Calculated properties

With r2SCAN+D3(BJ), we obtain for NaCd4As3 in R-3m a N(E) within ~0.4 eV of EF of 0.054 states/eV per atom. Calculations on neutral As_i in rhombohedral CuGeAsTe in R3m (28-atom cell) with DFT (PBEsol) yield a N(E) within ~0.4 eV of EF of 0.372 states/eV per atom. With DFT (PBEsol), we obtain for orthorhombic francium magnesium sulfide (Fr2MgS2) in Ibam a calculated widest DOS gap near the Fermi level EF of 2.217 eV and a calculated ε(lowest unoccupied) − ε(highest occupied) of 2.217 eV. Calculations on beta1-K2UF6 (10-10) (5.7 Å film) with DFT (PBEsol) yield a mean nearest-neighbour (NN) spacing of 2.343 angstrom, a separation of the film's two opposite outermost atomic planes of 3.617 angstrom and a shortest interatomic distance of 2.236 angstrom. Calculations on perovskite YbCoO3 (1 0 0) (10.8 Å film) with DFT (r2SCAN) yield a mean nearest-neighbour (NN) spacing of 1.935 angstrom, a separation of the film's two opposite outermost atomic planes of 9.922 angstrom and a shortest interatomic distance of 1.827 angstrom. Calculations on cubic Pd8Al7Ga intermetallic in Fd-3m (far pair) with HSEsol yield a N(E) within ~0.4 eV of EF of 0.283 states/eV per atom. Calculations on neutral Va_Pd (10-fold site) in monoclinic Ca3Pd4Bi2 intermetallic in C2/m (36-atom cell) with hybrid DFT (HSE06) yield a N(E) within ~0.4 eV of EF of 0.248 states/eV per atom. Calculations on rhombohedral cesium lanthanum indium iodide (CsLaIn2I6) in R3 with PET-OMat-S (machine-learned potential) yield a formation energy per atom of -1.3 eV atom⁻¹. Calculations on a 2D form of orthorhombic zirconium tin sulfide (ZrSnS4) in Pmc21 (1 layer) with r2SCAN+D3(BJ) yield a calculated VBM–CBM gap of 0.7 eV. With DFT (r2SCAN), we obtain for Si substituting for Ge in alpha-ThSi2-type LaGe2 in I41/amd (1 in 20) a lattice parameter a of 4.317 angstrom, a c-axis lattice parameter of 15.46 angstrom, an average bond length at the dopant site (3 nearest neighbors) of 2.452 angstrom and a change in cell volume per atom of -0.467 %. Calculations on Co_Cr in α-Cr (3.12% Co) with DFT (r2SCAN) (remark: doubtful) yield a N(E) within ~0.4 eV of EF of 0.241 states/eV per atom, an electron spin polarization in an energy window around EF of 45.43 %, a total spin moment ms of the cell of 3.828 μ_B and a largest single-site spin moment (m_max) of 2.770 μ_B. With hybrid DFT (HSE06), we obtain for the (10-11) surface of trigonal radium calcium antimonide (RaCa2Sb2) in P-3m1 (11.9 Å film) a mean nearest-neighbour (NN) spacing of 3.236 angstrom, a separation of the film's two opposite outermost atomic planes of 9.957 angstrom and a shortest interatomic distance of 3.096 angstrom. Calculations on hexagonal Ti6Si2C in P-62m with DFT (PBEsol) yield a formation energy per atom of -0.7 eV atom⁻¹. With r2SCAN+rVV10, we obtain for monoclinic tin platinum selenide (SnPtSe4) in C2/m a lattice parameter a of 13.41 angstrom, a unit-cell parameter b of 3.774 angstrom, a c-axis lattice parameter of 6.524 angstrom, a crystallographic density Dx of 7.168 g/cc, a mean nearest-neighbour (NN) spacing of 2.555 angstrom and an angle β between the conventional lattice vectors a and c of 117.9 °. With DFT (r2SCAN), we obtain for Ga substituting for B in Ni3Zn2B in C2/m (1 in 6) a N(E) within ~0.4 eV of EF of 0.403 states/eV per atom. With DFT (PBEsol), we obtain for rhombohedral calcium nickel oxide (Ca4NiO6) in R-3c a GH of 67.77 GPa, a polycrystalline Young's modulus (Hill) of 171.6 GPa, an elastic stiffness constant C11 of 202.9 GPa and an elastic stiffness constant C12 of 81.38 GPa. With DFT (PBEsol), we obtain for Ge_Sb in hexagonal Ti4C2SbP in P-6m2 (1 in 4) an energy of substitution of -0.6 eV. Calculations on MoCu in P4/mmm with DFT-LDA yield a N(E) within ~0.2 eV of EF of 0.664 states/eV per atom and an average Fermi velocity of 5.877 10⁵ m/s. Calculations on Lu3NbO7 in Cmcm with HSE06+BSE (remark: doubtful) yield a binding energy of the first direct exciton of 0.585 eV, a lowest optically allowed excitonic transition energy of 4.013 eV and an index of refraction n at a wavelength of 589 nm accounting for electron-hole attraction of 2.250. Calculations on rhombohedral silver nickel telluride (AgNiTe2) in R-3m with OFR2 yield a N(E) within ~0.4 eV of EF of 0.561 states/eV per atom. Calculations on tetragonal hafnium silicide (Hf3Si2) in P4/mbm with MGGAC yield a N(E) within ~0.4 eV of EF of 0.580 states/eV per atom. Calculations on orthorhombic Co3Ru3Ni2Cu6 intermetallic in Amm2 with DFT (PBEsol) yield a Ru–neighbour distance averaged over the 12 closest atoms of 2.529 angstrom. With DFT (PBEsol), we obtain for the (1 0 0) surface of tetragonal MgRu2Sn2 intermetallic in P4/mbm (11.2 Å film) a N(E) within ~0.2 eV of EF of 0.761 states/eV per atom. Calculations on neutral Va_Zr (site 4 of 4) in rhombohedral ScZr4Ni5Sn5 intermetallic in R3m (45-atom cell) with SOGGA11 yield a N(E) within ~0.4 eV of EF of 0.616 states/eV per atom.